Cr₅O₉Cl₆ (R3) / r2SCAN+rVV10 / atomic volume 19.9 Å3/atom
CuTi₃S₆ (P3̄m1) / r2SCAN meta-GGA / net spin moment 0.00 μB per atom